a-InGaZnO4 at a low density of 5.24 g/cm³, Zn atom (bonded to 4 O at 1.90 to 2.06 Å), undefected host, quenched structure no. 5; r²SCAN with semicore states (remark: such values missed their lab check; a learned potential made the glass); ⁶⁷Zn C_Q: -23.1 MHz